Computed values

| formula | case | functional | remark | result |
|---|---|---|---|---|
| MoCl4* dissociation to MoCl3* + Cl* on O/Mo(110) with 6.2 O atoms/nm² | 1.12 nm² of surface per periodic cell | rev-vdW-DF2 | this method missed its lab check on clean surfaces' barriers; the layer rearranges into a higher form than its reference, and a lower one may exist | transition-state energy relative to the gas-phase reactant -4.29 eV; change in transition-state energy from the clean surface, with both energies relative to the gas 1.29 eV |
| splitting of surface-bound SiCl3OC(CH3)(CHC(CH3)(O)) into surface-bound acac and SiCl3 fragments on the CoSi2(111) slab terminated by silicon | acac: acetylacetonate | r2SCAN+rVV10//rev-vdW-DF2 | the same calculation in rev-vdW-DF2 missed its lab check; DFT didn't follow the whole path | transition-state energy relative to the gas-phase reactant 0.07 eV |
| CH3OH(ads) → CH3(ads) + OH(ads) on ScSi(010) (Sc/Si termination, cell axes c < a < b) | - | RPBE//rev-vdW-DF2 | - | transition-state energy relative to the gas-phase reactant 0.47 eV |
| the reaction SiH3N(CH3)2* → SiH2N(CH3)2* + H* on Si-terminated tetragonal MoSi2(112) precovered with 12.1 O per nm² | 1.24 nm² cell | rev-vdW-DF2 | this method missed its lab check on clean surfaces' barriers; the layer has a lower arrangement that the search missed; the surface itself rearranges; may include a further rebuilding of the surface; any barrier to entering the layer is left out | transition-state energy relative to the gas-phase reactant -0.06 eV |
| reaction Rh(acac)3* → Rh(CH3C(O)CHC(CH2)O)(acac)2* + H* on Rh(111) precovered with 3.8 NH per nm² | 1.57 nm² cell, acac: acetylacetonate | r2SCAN+rVV10//rev-vdW-DF2 | the same calculation in rev-vdW-DF2 missed its lab check on clean surfaces' barriers; any barrier to entering the layer is left out; the slab's lower magnetic state isn't used | transition-state energy relative to the gas-phase reactant -1.78 eV |
| RuO3* ⟶ RuO2* + O* dissociation on the mixed Ru/Si-terminated (110) facet of RuSi (CsCl type) | - | rev-vdW-DF2 | this method missed its lab check; the surface itself rearranges; only an estimate, as no saddle converged; a reactant or product has no intact minimum | transition-state energy relative to the gas-phase reactant -4.09 eV |
| the reaction Ni(CO)4* → Ni(CO)3* + CO* on Al/Ni-terminated NiAl(110) precovered with 6.4 CO per nm² | 0.94 nm² cell | RPBE//rev-vdW-DF2 | any barrier to entering the layer is left out | transition-state energy relative to the gas-phase reactant 2.09 eV |
| the reaction Ir(MeCp)(cod)* → Ir(cyclo[C(CH2)CHCHCHCH])(cod)* + H* on Ir(111) precovered with 0.6 (MeCp) per nm² | 1.61 nm² cell, cod: 1,5-cyclooctadiene | r2SCAN+rVV10//rev-vdW-DF2 | the same calculation in rev-vdW-DF2 missed its lab check on clean surfaces' barriers; any barrier to entering the layer is left out | transition-state energy relative to the gas-phase reactant -0.78 eV |
| reaction Ti(CH3)2Cp2* → Ti(cyclo[CCHCHCHCH])(CH3)2(Cp)* + H* on Si-terminated C54-TiSi2(111) precovered with 17.6 Ti per nm² | 1.82 nm² of surface per periodic cell | optB88-vdW//rev-vdW-DF2 | the same calculation in rev-vdW-DF2 missed its lab check on clean surfaces' barriers; the program warned about an electronic state; the barrier may be too low, as DFT didn't follow the whole path | transition-state energy relative to the gas-phase reactant -2.73 eV |
| Al–Cl bond cleavage (Al(CH3CH(CH2)CH3)2Cl* → Al(CH3CH(CH2)CH3)2* + Cl*) on the Al/Rh termination of RhAl(110) | - | RPBE//rev-vdW-DF2 | - | transition-state energy relative to the gas-phase reactant -0.06 eV |
| the reaction Ti(N(CH3)2)3(Cp)* → Ti(N(CH3)2)2(Cp)* + N(CH3)2* on N/Ti-terminated TiN(100) | - | RPBE//rev-vdW-DF2 | - | transition-state energy relative to the gas-phase reactant 2.94 eV |
| the reaction CH4* → CH3* + H* on Hf/N-terminated HfN(100) | - | r2SCAN+rVV10//rev-vdW-DF2 | the same calculation in rev-vdW-DF2 missed its lab check | transition-state energy relative to the gas-phase reactant 0.99 eV |